[r2SCAN with HSE06 band edges] ZnBe2S3 in Fdd2, #43, Zn-on-S antisite defect (Zn_S), site 16b at 0.02 0.08 0.62: no. of unpaired electrons for defect charge +2 = 0.00, no. of unpaired electrons for defect charge +1 = 1, no. of unpaired electrons for defect charge 0 = 0.00, no. of unpaired electrons for defect charge -1 = 1
[r2SCAN with HSE06 band edges] yavapaiite-type BaGe(PO4)2 in C2/m, #12, missing Ba atom (v_Ba): no. of unpaired electrons for defect charge -1 = 1, no. of unpaired electrons for defect charge -2 = 0.00
[r2SCAN with HSE06 band edges] Li4InAsO6 in C2, Mo on As's site (remark: further charges may be stable): no. of unpaired electrons for defect charge +1 = 0.00, no. of unpaired electrons for defect charge 0 = 1, no. of unpaired electrons for defect charge -1 = 2
[r2SCAN with HSE06 band edges] trigonal potassium germanium fluoride, native F interstitial (F_i): no. of unpaired electrons for defect charge +1 = 0.00, no. of unpaired electrons for defect charge 0 = 1, no. of unpaired electrons for defect charge -1 = 0.00